First-principles data

PBEsol on HSE06 geometries run on monoclinic HfO2 [P21/c], In on Hf's site next to a vacancy of O, charge -2, spin 1/2, on the O site with 3 Hf at a mean 2.08 Å, about C1 symmetry, nucleus: Hf with 7 O at 2.05 to 2.23 Å, 3.42 Å from the atom with the most spin (remark: hardly checked against measurements for such a metal; the orbital term is left out, and may be large; the isotropic part lacks core polarization) finished: isotropic hyperfine coupling constant of ¹⁷⁷Hf = 23.2 MHz, ¹⁷⁷Hf dipolar HFC A_dip (A∥ = A_iso + 2A_dip) = -0.78 MHz